ωB97M-V//ωB97X-D3(BJ) run on the gas-phase dissociative electron attachment e⁻ + SiF4(NMe3) → SiF3(NMe3) + F⁻ (remark: not checked against measurements) finished: thermochemical threshold energy at 0 K = 3.48 eV
CCSD(T)//ωB97X-D3(BJ) run on gas-phase dissociative electron attachment e⁻ + ZrMe(OMe) → ZrMe + OCH3⁻ (remark: not checked against measurements; a ground state's spin is unsure; spin-contaminated) finished: thermochemical threshold energy at 0 K = 3.44 eV
PBE0-D3(BJ)//ωB97X-D3(BJ) run on SbCl⁻ + Cl dissociation channel of electron attachment to an isolated SbCl2 molecule (remark: not checked against measurements) finished: thermochemical threshold energy at 0 K = 1.76 eV
r2SCAN-D4//ωB97X-D3(BJ) run on appearance of Cl⁺ from gaseous SnCl2(NH3) under electron impact (co-products: SnCl(NH3) + 2 e⁻) (remark: not checked against measurements) finished: thermochemical threshold energy at 0 K = 17.21 eV
B2GP-PLYP-D3(BJ)//ωB97X-D3(BJ) run on gas-phase ion-pair formation e⁻ + MoCp2(OMe)2 → MoCp(OMe)2⁺ + Cp⁻ + e⁻ (remark: not checked against measurements) finished: thermochemical threshold energy at 0 K = 6.36 eV
CCSD(T)//ωB97X-D3(BJ) run on gas-phase dissociative attachment (e + SnF(NH2)3 → NH2 + SnF(NH2)2⁻) (remark: not checked against measurements) finished: thermochemical threshold energy at 0 K = 0.56 eV
B2GP-PLYP-D3(BJ)//ωB97X-D3(BJ) run on gas-phase ion-pair formation e⁻ + ZrCp2Me2 → ZrCp2Me⁺ + CH3⁻ + e⁻ (remark: not checked against measurements) finished: thermochemical threshold energy at 0 K = 8.34 eV
B2GP-PLYP-D3(BJ)//ωB97X-D3(BJ) run on gas-phase dissociative ionization e⁻ + HfCp(OMe)3 → HfCp(OMe)2⁺ + OCH3 + 2 e⁻ (remark: not checked against measurements) finished: thermochemical threshold energy at 0 K = 10.51 eV
r2SCAN-D4//ωB97X-D3(BJ) run on gas-phase dissociative attachment (e + NiBr(NH2) → NH2 + NiBr⁻) (remark: not checked against measurements; a ground state's spin is unsure) finished: thermochemical threshold energy at 0 K = 1.70 eV
ωB97M-V//ωB97X-D3(BJ) run on gas-phase dissociative electron attachment e⁻ + GaH2(OiPr) → GaH2⁻ + OiPr (remark: not checked against measurements) finished: thermochemical threshold energy at 0 K = 2.85 eV
r2SCAN-D4//ωB97X-D3(BJ) run on gas-phase DEA reaction NbO2(OH) + e⁻ → NbO(OH) + O⁻ (remark: not checked against measurements) finished: thermochemical threshold energy at 0 K = 5.36 eV
r2SCAN-D4//ωB97X-D3(BJ) run on dissociative ionization of gaseous Sn(GeH3)Cl3 to SnCl3⁺ + GeH3 + 2e⁻ by electron impact (remark: not checked against measurements) finished: thermochemical threshold energy at 0 K = 11.25 eV
CCSD(T)//ωB97X-D3(BJ) run on gas-phase reaction e + RhH → Rh⁺ + H + 2e (remark: not checked against measurements; an atom's spin-orbit lowering may be too small) finished: thermochemical threshold energy at 0 K = 10.32 eV
CCSD(T)//ωB97X-D3(BJ) run on gas-phase ion-pair formation e⁻ + SiEtCl2 → SiEtCl⁺ + Cl⁻ + e⁻ (remark: not checked against measurements) finished: thermochemical threshold energy at 0 K = 8.24 eV
CCSD(T)//ωB97X-D3(BJ) run on electron-induced dipolar dissociation of gaseous RuCl3(OH) into Cl⁻ and RuCl2(OH)⁺ (remark: not checked against measurements; some of this molecule's thresholds have a large triples correction) finished: thermochemical threshold energy at 0 K = 8.13 eV
r2SCAN-D4//ωB97X-D3(BJ) run on the gas-phase ion-pair formation e⁻ + GeOF2 → GeF2⁺ + O⁻ + e⁻ (remark: not checked against measurements) finished: thermochemical threshold energy at 0 K = 12.93 eV
PBE0-D3(BJ)//ωB97X-D3(BJ) run on ion-pair production in the gas phase (e + Ni(C2H4)(CO)2 → CO⁺ + Ni(C2H4)(CO)⁻ + e) (remark: not checked against measurements; the double hybrid and the other functionals disagree) finished: thermochemical threshold energy at 0 K = 15.16 eV
B2GP-PLYP-D3(BJ)//ωB97X-D3(BJ) run on e + CrF → Cr+ + F- + e (ion-pair production, gas phase) (remark: not checked against measurements) finished: thermochemical threshold energy at 0 K = 8.24 eV
r2SCAN-D4//ωB97X-D3(BJ) run on appearance of H⁺ from gaseous HOCH2CH2OH under electron impact (co-products: HOCHCH2OH + 2 e⁻), parent molecule: ethylene glycol finished: thermochemical threshold energy at 0 K = 17.35 eV
CCSD(T)//ωB97X-D3(BJ) run on dissociative ionization of gaseous GeH2(AsH3) by electron impact to give GeH2 + AsH3⁺ + 2 e⁻ (remark: not checked against measurements) finished: thermochemical threshold energy at 0 K = 10.33 eV
r2SCAN-D4//ωB97X-D3(BJ) run on the gas-phase dissociative electron attachment e⁻ + MoCpH2 → MoH2⁻ + Cp (remark: not checked against measurements) finished: thermochemical threshold energy at 0 K = 2.26 eV
CCSD(T)//ωB97X-D3(BJ) run on the gas-phase dissociative ionization e⁻ + SiCp → Si + Cp⁺ + 2 e⁻ (remark: not checked against measurements) finished: thermochemical threshold energy at 0 K = 11.39 eV
ωB97M-V//ωB97X-D3(BJ) run on gas-phase dissociative attachment (e + Si(GeH3)Cl3 → GeH3 + SiCl3⁻) (remark: not checked against measurements) finished: thermochemical threshold energy at 0 K = 0.14 eV
PBE0-D3(BJ)//ωB97X-D3(BJ) run on gas-phase dissociative electron attachment e⁻ + RhCp(C2Me2) → Rh(C2Me2) + Cp⁻, C2Me2: 2-butyne (remark: not checked against measurements) finished: thermochemical threshold energy at 0 K = 1.99 eV
CCSD(T)//ωB97X-D3(BJ) run on dissociative ionization of gaseous BCl(OH)2 to BCl(OH)⁺ + OH + 2e⁻ by electron impact (remark: not checked against measurements) finished: thermochemical threshold energy at 0 K = 13.37 eV
CCSD(T)//ωB97X-D3(BJ) run on the gas-phase dissociative electron attachment e⁻ + Cu(OH) → Cu⁻ + OH (remark: not checked against measurements) finished: thermochemical threshold energy at 0 K = 2.01 eV
CCSD(T)//ωB97X-D3(BJ) run on the gas-phase dissociative electron attachment e⁻ + BMe(PH3) → B(PH3) + CH3⁻ (remark: not checked against measurements; a ground state's spin is unsure) finished: thermochemical threshold energy at 0 K = 3.46 eV
PBE0-D3(BJ)//ωB97X-D3(BJ) run on electron-induced dipolar dissociation of gaseous SiS2 into S⁻ and SiS⁺ (remark: not checked against measurements) finished: thermochemical threshold energy at 0 K = 11.77 eV
CCSD(T)//ωB97X-D3(BJ) run on dissociative ionization of gaseous WO2(OH) by electron impact to give WO2 + OH⁺ + 2 e⁻ (remark: not checked against measurements) finished: thermochemical threshold energy at 0 K = 18.15 eV
B2GP-PLYP-D3(BJ)//ωB97X-D3(BJ) run on electron-induced dipolar dissociation of gaseous Si2Cl6 into Cl⁻ and Si(SiCl3)Cl2⁺ (remark: not checked against measurements) finished: thermochemical threshold energy at 0 K = 8.54 eV
PBE0-D3(BJ)//ωB97X-D3(BJ) run on the gas-phase dissociative ionization e⁻ + SnH2(NMe2)2 → SnH(NMe2)2⁺ + H + 2 e⁻ (remark: not checked against measurements) finished: thermochemical threshold energy at 0 K = 9.14 eV
ωB97M-V//ωB97X-D3(BJ) run on gas-phase dissociative ionization e⁻ + Ru(allyl)Br(CO)2 → RuBr(CO)2 + allyl⁺ + 2 e⁻ (remark: not checked against measurements) finished: thermochemical threshold energy at 0 K = 10.33 eV